First-principles data

Si–Ge bond cleavage in Si(GeH3)(SiH3)(OH)-GeH3 (a cluster model of SiGe) by F⁻ in aqueous solution, 3 extra explicit H2O, [etchant] = 1 M, associative pathway by ωB97M-V/SMD//B3LYP-D4 (remark: this method missed its lab check) → electronic energy of the reactant complex relative to the separated reactants -49.6 kJ/mol, electronic energy of the first intermediate relative to the separated reactants (adduct) -45.2 kJ/mol, electronic energy of the second intermediate relative to the separated reactants (with the bond broken and a new group on the center) -40.4 kJ/mol, electronic energy of the third transition state relative to the separated reactants (H transfer) -10.0 kJ/mol, electronic energy of the product complex relative to the separated reactants -102.5 kJ/mol
Σ17 (530)[001] symmetric tilt boundary in bcc molybdenum containing aluminum impurities, areal solute density 1.15 atoms/nm² by DFT (r2SCAN) (remark: this method missed its lab check) → segregation energy from its most stable site in bulk Mo (negative if bound) (most stable site) -0.16 eV
initially bare MgO(100), then modified (O replaced by 2 F: 2.8 per nm²), recoil ejection of MgF4 from the surface, kick along the outward normal to the group MgF4 as a whole with ligands that it shared with its neighbours, which has 4 F-Mg bonds to the surface and whose Mg is outermost, 1.41 nm² cell at 0 K, one trajectory after a recoil of 17.76 eV by r2SCAN molecular dynamics (remark: the fragment may still share charge with the slab where its flight was stopped) → largest displacement in the slab (as the MgF4 comes clear) 0.40 Å
a shorted capacitor of wurtzite Al0.67Sc0.33N (0001) between Pt(111) electrodes, 8 cation planes thick, ordered alloy with zigzag chains of the rarer cation, fcc Pt strained to fit the film, abrupt single-domain model, with Sc in place of all the outermost cations at its top interface by PBEsol on r2SCAN+rVV10 geometries (remark: not checked against measurements) → energy difference between the polarities (polarized up minus down) -0.59 J/m²
a single Co adatom on Al(111) with Ag in a quarter of its top layer by RPBE (remark: not checked against measurements; the adatom is metastable, as it's lower once it enters or rearranges the surface; functionals disagree on its spin; the added element's arrangement is assumed) → hopping diffusion barrier in the easiest direction 0.680 eV, barrier for exchange with a surface atom 0.404 eV
amorphous In-Ga oxide (In:Ga = 1:1), In atom (with a share of the trapped electrons; neighbours O at 2.05, 2.18, 2.19, 2.24 and 2.26 Å; nearest metal Ga at 2.80 Å; 2.08 Å from the defect) at an O vacancy (charge 0; the missing O was bonded to 3 In and 1 Ga; nearest metals Ga at 1.6 Å, In at 2.1 Å, In at 2.6 Å, In at 2.6 Å and Ga at 3.6 Å) by LAK ΔSCF on r2SCAN geometries (remark: not checked against measurements; a learned potential made the glass) → core-level In 3d binding-energy shift (relative to its element's mean in the defect-free film) -0.42 eV
aqueous [Ce(C6H5O7)(H2O)5]⁺ ion, dodecahedral, singlet, ligand bound by 1 alcohol O and 2 carboxyl O, protonated at carboxyl O; ligand, in any protonation state: citrate by ωB97M-V/SMD//B3LYP-D4 with no outer waters → Wiberg bond order from Ce to the ligand's alcohol O 1.20, lowest Wiberg bond order from Ce to the ligand's carboxyl O 0.51, highest Wiberg bond order from Ce to the ligand's carboxyl O 0.69, lowest Wiberg bond order from Ce to water 0.34, highest Wiberg bond order from Ce to water 0.37
otherwise clean InAs(110), reaction C2H5* → H* + C2H4(g) (β-hydride elimination; the group's β H atom goes to a surface As atom that is three or more bonds from its site) at two bonded surface atoms (In-C2H5 and bare As), 1.57 nm² cell by r2SCAN+rVV10 → H-As distance at the transition state (a bond that the reaction forms) 1.60 Å, C-H distance at the transition state (a bond that the reaction breaks) 1.88 Å, In-C distance at the transition state (a bond that the reaction breaks, shorter of two) 2.33 Å, In-C distance at the transition state (a bond that the reaction breaks, longer of two) 3.32 Å, lower bound on the transition state's imaginary frequency 173 cm-1